Computed values

We ran PBEsol+D3 on Ge$_{2}$CO$_{6}$ in C222 (remark: doubtful) and found that its hole mass (harmonic mean over directions) is 3.056 m_e. When HfZr3Si4 in Pm is calculated with PBEsol, the formation energy is -0.99 eV/atom. When HfZrTaO$_{6}$ in P3m1 (applied [11$\bar{2}$0]–[0001] shear of +3.38%) is calculated with PBE, the mean distance to the nearest neighbour is 2.168 Å, the shortest distance from Hf to its first shell of neighbours is 2.176 Å and the longest distance from Hf to its first shell of neighbours is 2.214 Å. We ran PBEsol on ordered ZrVGe$_{0.5}$Si$_{0.5}$ in P4mm and found that its calculated band gap is 0.00 eV.